First-principles data

cubic Fe1 Lu1 O6 Sr2 in Fm-3m, +2% biaxial strain in (001), no Poisson relaxation by MACE-MPA-0 (machine-learned potential) (remark: not the ground state) -> E_strained − E_unstrained 9.059 meV per atom, average of the two in-plane principal stresses (tension taken as positive) 5.212 GPa
Bi3SbSe2Te4 in Pm, +2% biaxial strain in the (010) plane by rev-vdW-DF2 -> E_strained − E_unstrained 4.727 meV per atom, average of the two in-plane principal stresses (tension taken as positive) 1.118 GPa
WZ InAs, +2% [0001] uniaxial strain by HSE06 (remark: doubtful: the result may have an error that comes from the set-up or the analysis) -> E_strained − E_unstrained 3.565 meV per atom, uniaxial tensile stress (negative in compression) 2.165 GPa
Cu4AlGa2BS8 in C2, -1% biaxial strain in the (001) plane by r²SCAN -> E_strained − E_unstrained 2.072 meV per atom, average of the two in-plane principal stresses (tension taken as positive) -1.802 GPa